{"compound": "amorphous Si3N4 with 4.3 F and 4.3 NH per nm²", "system": "O atom (in O2; bonded to O) of reacted O3 (split into O (on N) and O2 (on Si)), coverage 0.86 per nm²", "method": "r²SCAN on r²SCAN+rVV10 geometries", "remark": "one small patch, and a learned potential made the glass; the surface is metastable, as it has a lower form; other products may be lower; less sure, as electrons probably drifted into a level that the hole pulls down", "Bader charge of O (with the core hole, counting its charge) [e]": -0.12, "adsorbate's gain of Bader electrons with the core hole (which overstates the charge transfer)": 0.52}
{"compound": "clean (110)-oriented In₀.₅Ga₀.₅As surface", "system": "O atom (bonded to O, and to Ga and In of the surface) of intact adsorbed O2, at a coverage of 0.69/nm²", "method": "r²SCAN on r²SCAN+rVV10 geometries", "remark": "the alloy is an ordered stand-in; a bond of the surface opens; less sure, as electrons probably drifted into a level that the hole pulls down", "Bader charge of O (with the core hole, counting its charge) [e]": -0.51, "adsorbate's gain of Bader electrons with the core hole (which overstates the charge transfer)": 0.67}
{"compound": "clean (111)-oriented Cu₂O surface", "system": "O atom (bonded to C; accepting an H bond from O) of intact adsorbed hexafluoroacetylacetone (enol), at a coverage of 0.81/nm²", "method": "r²SCAN on r²SCAN+rVV10 geometries", "remark": "another termination may be more stable; the surface is metastable, as it has a lower form; includes a rearrangement of the slab; at best metastable, as a reacted form is lower; less sure, as electrons probably drifted into a level that the hole pulls down", "Bader charge of O (with the core hole, counting its charge) [e]": -0.71, "adsorbate's gain of Bader electrons with the core hole (which overstates the charge transfer)": 0.39}
{"compound": "hydroxylated (111)-oriented slab of bixbyite In₂O₃ with 3.4 bridged OH groups per nm²", "system": "surface O atom (bonded to H and In, and to Hf of the adsorbate; 0.5 Å above the adsorbate-free surface's top heavy atom) beside reacted Hf(NEtMe)4 (turned into C12H33HfN4 (with H from the slab, on O)), at a coverage of 0.56/nm²", "method": "r²SCAN on r²SCAN+rVV10 geometries", "remark": "other products may be lower", "Bader charge of O (ground state) [e]": -1.30, "Bader charge of O (with the core hole, counting its charge) [e]": -0.85}
{"compound": "amorphous InGaZnO₄ surface at a coverage of 6.9 OH per nm²", "system": "surface O atom (bonded to H and Ga, and to W of the adsorbate; donating an H bond to O; 1.4 Å below the adsorbate-free surface's top heavy atom) beside the adsorbed product of the step O-W(NtBu)2(NMe2)* + H2O → O-W(NtBu)2(OH)* + HNMe2 (earlier: W(NtBu)2(NMe2)2 binds at O-H and loses NMe2 as HNMe2), at a coverage of 0.86/nm²", "method": "r²SCAN on r²SCAN+rVV10 geometries", "remark": "one small patch, and a learned potential made the glass; the surface is metastable, as it has a lower form; the product may have lower forms", "Bader charge of O (ground state) [e]": -1.31, "Bader charge of O (with the core hole, counting its charge) [e]": -0.85}
{"compound": "trimethylsilylated α-cristobalite SiO₂(101) (2.4 OSiMe3/nm², 2.4 OH/nm²)", "system": "O atom (in a molecule with no bond to the surface; bonded to 2 H; accepting an H bond from O, donating 2 H bonds to O) of intact adsorbed H2O, at a coverage of 0.61/nm²", "method": "r²SCAN on r²SCAN+rVV10 geometries", "remark": "one of several forms of this termination", "Bader charge of O (ground state) [e]": -1.42, "Bader charge of O (with the core hole, counting its charge) [e]": -0.94, "adsorbate's gain of Bader electrons with the core hole (which overstates the charge transfer)": 0.16}
{"compound": "monoclinic HfO2", "space_group": "P21/c", "system": "Y on Hf's site next to interstitial Li, charge 0", "method": "r2SCAN", "Bader charge of O (one atom 2.9 Å from the defect's centre) [e]": -1.30, "Bader charge of O (one atom 3.0 Å from the defect's centre) [e]": -1.34, "Bader charge of O (one atom 3.3 Å from the defect's centre) [e]": -1.31, "Bader charge of O (one atom 3.4 Å from the defect's centre) [e]": -1.33, "Bader charge of O (one atom 3.5 Å from the defect's centre) [e]": -1.36, "Bader charge of O (mean over 2 atoms 3.7 Å from the defect's centre) [e]": -1.35}
{"compound": "ceria (ceric oxide)", "space_group": "Fm-3m, cubic", "system": "Sc–vacancy complex (Sc_Ce–V_O), charge state +1", "method": "r2SCAN", "Bader charge of O (mean over 2 atoms 1.9 Å from the defect's centre) [e]": -1.25, "Bader charge of O (one atom 2.0 Å from the defect's centre) [e]": -1.25, "Bader charge of O (mean over 3 atoms 2.9 Å from the defect's centre) [e]": -1.21, "Bader charge of Ce (mean over 3 atoms 3.1 Å from the defect's centre) [e]": 2.36, "Bader charge of O (mean over 4 atoms 3.4 Å from the defect's centre) [e]": -1.22, "Bader charge of O (mean over 3 atoms 4.4 Å from the defect's centre) [e]": -1.18}